transition-state theory on r2SCAN+rVV10 predicts that the reaction B-O + CH3OH → B-OCH3 + H-O of one molecule with one B-O bond in borophosphosilicate glass with three B and two P to 14 Si (modelled as Si28B6P4O75) (at one 1.35 Å bond picked as typical, with the attacked B bonded to 3 O, and the leaving O to 1 B and 1 Si at an angle of 149° to the bond) (remark: not checked against measurements; the glass is a bond-switching model; may be several orders of magnitude too high; the attacked bond doesn't fully break; no tunnelling or back reaction) has a log10 of the rate constant in s⁻¹ (once the molecule is beside the bond, 25 °C) of -6.1.

r2SCAN with HSE06 band edges predicts that interstitial Cr in ordered Mg₀.₂₅Zn₀.₇₅Se [P4̄3m, cubic] (atomically ordered alloy, growth limit most favourable to defect formation, chromium chemical potential of 0 eV measured from the element) (remark: a lower state may be missing; not checked against measurements) has a formation energy with Fermi level at valence band top (charge +2) of -0.62 eV, a formation energy with Fermi level at valence band top (charge +1) of 0.16 eV and a formation energy with Fermi level in mid gap of 1.48 eV.

HSE06 on r2SCAN+rVV10 geometries predicts that monoclinic Hf₀.₅Zr₀.₅O₂:(N,F) (P21/c, N on 1.56% and F on 1.56% of anion sites) (unstressed, disorder represented by a single Hf₁₆Zr₁₆O₆₂NF quasirandom cell) (remark: not checked against measurements) has an energy relative to the polar Pca21 phase of -68.7 meV per formula unit.

GGA-PBEsol gives randomly distributed Ni_Al substitutional defects in intermetallic Al₃Sc [Pm3̄m, cubic] (12.0 defects per 100 lattice sites, i.e. 16% of the Al sublattice) a density of states at the Fermi level of 0.47 states/(eV atom).

r2SCAN with half a core hole gives an O atom (neighbours Ga at 1.85 Å (which has 4 O), Ga at 1.96 Å (5 O), Zn at 2.01 Å (4 O), Ga at 2.18 Å (5 O)) in amorphous Ga-Zn oxide (Ga:Zn = 1:1) (defect-free, quenched sample 5, 1 eV broadening, energy scale calibrated to ZnO's measured peak) (remark: not checked against measurements; a learned potential made the glass) a peak cross-section of the O K-edge absorption (1st of 2 peaks) of 0.99 Mb and a peak cross-section of the O K-edge absorption (2nd of 2 peaks) of 1.25 Mb.

LC-ωPBE-D3(BJ)/SMD//B3LYP-D4 gives the aqueous cleavage of the Si-N bond of Si(NHSiH3)(OH)2-NHSiH3 (a cluster model of silicon nitride) by two HF (3 further explicit waters, etchant at 1 mol/L, its parts already together, associative path) (remark: this method missed its lab check) a Gibbs energy of the reactant complex relative to the separated reactants (25 °C) of 15.8 kJ/mol, a Gibbs energy of the first transition state relative to the separated reactants (Si-F forms, 25 °C) of 46.7 kJ/mol, a Gibbs energy of the first intermediate relative to the separated reactants (adduct, 25 °C) of -1.9 kJ/mol, a Gibbs energy of the second intermediate relative to the separated reactants (adduct, 25 °C) of -3.2 kJ/mol, a Gibbs energy of the second transition state relative to the separated reactants (Si-N breaks, 25 °C) of 6.6 kJ/mol and a Gibbs energy of the product complex relative to the separated reactants (25 °C) of -38.6 kJ/mol.

HSE06 gives interstitial Ag in YAG (Al₅Y₃O₁₂) (remark: a lower state may be missing; the guest may have taken a host atom's site; less sure for a partly filled d or f shell; the host's gap may be too narrow; this method missed its lab check) a transition level above valence band (+1/-1) of 5.55 eV and a transition level below conduction band (+1/-1) of 0.73 eV.

HISS predicts that a near-interface Si vacancy in Si₂N₂O/Si(001) (3.5 Å into Si from interface 2, 4-fold Si-coordinated site) (remark: one site in one model; a nearby site is lower; a lower state of another sort isn't counted; includes a wider rearrangement of the stack; the carrier is trapped on other atoms nearby; its rebonding leaves an atom further out short of a bond; not converged with the cell's size; the same calculation in HSE06 missed its lab check) has an effective correlation energy U (charge 0) of 0.19 eV.

r2SCAN+rVV10 predicts that a 2-atom Mn cluster on bare Si(100), with buckled dimers (p(2×2)) (unreacted with the surface) (remark: this method missed its lab check; may include a change of the surface itself; an atom lies within the surface) has an energy of the heaped or upright form less the flat-lying form of 0.80 eV.

PBEsol ΔSCF on r2SCAN+rVV10 geometries predicts that an O atom (in C5H2F6O2; bonded to H and C; accepting an H bond from O, donating an H bond to O) of reacted hexafluoroacetylacetone (enol) (turned into C5H3F6O3 (with OH from the slab, on Ge)) on Ge(100)-(2×1) with one OH and one H coadsorbed on each dimer in a non-alternating arrangement along the row (θ = 0.78 nm⁻²) (remark: not checked against measurements; other products may be lower) has a core-level O 1s binding-energy shift (relative to O bonded to H and C in gaseous Hhfac) of -2.13 eV.

r2SCAN-D4/SMD//B3LYP-D4 predicts that cleavage of the Ge–O bond of GeF₃–OSi(OH)₃, a molecular model of germanium silicate, by HF together with H₃O⁺ in water (with 3 extra water molecules treated explicitly, 1 mol L⁻¹ preassembled etchant, via an associative pathway) (remark: this method missed its lab check) has a Gibbs energy of the fourth intermediate relative to the separated reactants (adduct, 25 °C) of -21.5 kJ/mol, a Gibbs energy of the fifth transition state relative to the separated reactants (Ge-O breaks, 25 °C) of 3.6 kJ/mol and a Gibbs energy of the product complex relative to the separated reactants (25 °C) of -11.1 kJ/mol.

HSE06 (relaxed in HSE06) predicts that substitutional F at the O site in a-InGaZnO with In:Ga:Zn = 1:3:2 (remark: a learned potential made the glass; not checked against measurements) has a standard deviation over sites of the Fermi level, counted upwards from the conduction band minimum, at which the ion takes two electrons and parts into a neutral O vacancy and a distant ion (charge +1) of 0.20 eV.

PBE0-D3(BJ)/SMD//B3LYP-D4 with no outer waters gives the aqueous conversion of [Hg(C3H3O4)(H2O)4]⁺ (distorted trigonal bipyramidal, singlet, ligand bound by 1 carboxyl O, protonated at carboxyl O) to [Hg(C3H3O4)(H2O)3]⁺ (tetrahedral, singlet, ligand bound by 1 carboxyl O, protonated at carboxyl O) (balanced by liquid water; ligand, in any protonation state: malonate) (remark: not checked against measurements) a standard Gibbs energy change at 25 °C of -0.4 kJ/mol.

HSE06 on r2SCAN geometries predicts that a Ga atom (bonded to 4 O; 2.33 Å from the defect) at an O vacancy holding two H (charge +2; as one H on metal and a hydroxyl; the missing O was bonded to 1 Ga and 3 Zn; nearest metals Zn at 1.9 Å, Zn at 2.0 Å, Zn at 2.3 Å, Ga at 3.1 Å and Zn at 3.4 Å) in amorphous In-Ga-Zn-O (In:Ga:Zn = 2:1:3) (remark: such values missed their lab check; a learned potential made the glass) has a quadrupole coupling C_Q of ⁷¹Ga of -20.3 MHz.

r2SCAN+rVV10 on rescaled rev-vdW-DF2 geometries predicts that an isolated Pt impurity on an outermost-layer site of the (100) surface of ferromagnetic Ni (remark: the same calculation in rev-vdW-DF2 missed its lab check on pure metals) has a substitution energy (Pt taken from solid Pt, Ni returned to ferromagnetic solid Ni) of -0.60 eV and a segregation energy (from the like site 5.2 Å deep, negative if this site is favored) of -0.39 eV.

rev-vdW-DF2//r2SCAN+rVV10 predicts that the reaction In(dmae)3* → In vacancy + In(dmae)3(g) (dmae = 2-dimethylaminoethoxide) at a top In atom (originally bonded to 3 O and 3 F) on fluorinated bixbyite In2O3(111), with 3.4 F per nm² (1.78 nm² cell) (remark: not checked against measurements; a state may be metastable; crowded by its periodic images) has a desorption energy of the etch product of 5.35 eV.